DFT results

When the gas-phase proton-transfer reaction YCl₃ + H₂O₂ → Y(OOH)Cl₂ + HCl is calculated with ωB97X-D3(BJ), the r_Y–O (new bond in product 1) is 2.11 angstrom, the MBO(Y–O) for the new bond in the first product is 1.11, the Hirshfeld stockholder charge on the first product's yttrium atom is 0.85 e, the r_H–Cl (new bond in product 2) is 1.28 angstrom and the H–Cl Mayer bond order in the second product (new bond) is 0.99.